Simulation summary

r2SCAN predicts that Li on the Ag site in Ag6 Ba1 Sr2 [P6/mmm] (1 in 18) has a N(E) within ~0.4 eV of E_F of 0.407 states/eV per atom.
r2SCAN predicts that a neutral Li vacancy in NaLi2AcP2 [P-3m1] (54-atom cell, from the pure elements) has a formation energy E_f of 1.86 eV.
PET-OMat-S (machine-learned potential) gives Ag2 Au3 Sn1 [C2] a transverse elastic wave velocity in the polycrystal of 0.996 km/s and a Debye temperature from elastic wave velocities of 126.7 K.
HSE06 predicts that C1 Cr1 Ge1 Mn2(1 0 0) surface [I4/mcm] (10.4 Å film) has a magnetic moment per atom of 1.73 μB/atom.
HSE06 gives Ge on the Ga site in Ba1 Ga3 Mn1 [P4/mmm] (1 in 18) (remark: doubtful: it includes the strain energy of another functional's geometry) a substitution energy E_sub of -0.02 eV.
PBEsol predicts that C1 Cr1 N1 Nb1(11-20) surface [R3m] (9.2 Å film) has an average nearest-neighbor distance ⟨d_NN⟩ of 1.941 Å, a distance between the top and bottom atomic planes of the slab of 7.655 Å and a min. internuclear distance of 1.761 Å.
MACE-MPA-0 (machine-learned potential) gives Ga2 N1 Ni6 [Fm-3m] a Poisson's ratio ν_H in the Hill approximation of 0.368, a longitudinal acoustic velocity (polycrystalline average) of 5.215 km/s, a transverse elastic wave velocity in the polycrystal of 2.384 km/s and a Debye temperature from elastic wave velocities of 359.2 K.
HSE06+D3(BJ) predicts that a sheet of BiTeSe4 [P2/m] (2 layers) has a N(E) within ~0.2 eV of E_F of 0.353 states/eV per atom.
BEEF-vdW gives the (110) surface of AgCu5 [Amm2] (6.7 Å film) a N(E) within ~0.2 eV of E_F of 0.328 states/eV per atom.
HSE03 gives Si6 Ta1 Ti2(0 0 1) surface [C222] (6.5 Å film) (remark: doubtful: it includes the strain energy of another functional's geometry) a surface energy σ of 2.24 J/m2.
HSE06+D3(BJ) gives Pb on the Ga site in Ga1 In1 S1 Se1 [C2/m] (1 in 6) a calculated largest gap near E_F of 0.531 eV, a calculated gap between the highest occupied and lowest unoccupied levels of 0.518 eV, a net magnetic moment of the simulation cell (spin only) of 1 μ_B and a maximum local spin moment of 0.191 μ_B.
PET-MAD-S 1.6 (machine-learned potential) predicts that As on the P site in Fe2 Ge1 P1 Y1 [I4mm] (1 in 5) has a substitution energy E_sub of 0.94 eV.
N12 predicts that Mo on the P site (site 2 of 2) in Ca1 N4 P2 [Cc] (1 in 8) has a net magnetic moment of the simulation cell (spin only) of 1 μ_B.
SevenNet-0 (machine-learned potential) predicts that the neutral P self-interstitial in As1 Ga4 P1 Sb2 [Amm2] (32-atom cell, from the pure elements) has a formation energy E_f of 1.43 eV.
r2SCAN gives Fe on the Pt site (next to 3 Mg, 5 Pd and 4 Pt) in Mg2 Pd2 Pt3 [C2/m] (1 in 12) a N(E) within ~0.4 eV of E_F of 0.529 states/eV per atom, a degree of spin polarisation around E_F of -11.63 %, a net magnetic moment of the simulation cell (spin only) of 4.282 μ_B and a maximum local spin moment of 3.497 μ_B.
r2SCAN gives Ge on the Ga site in Cr1 Ga2 Nb6 [P31m] (1 in 6) a substitution energy E_sub of -0.64 eV.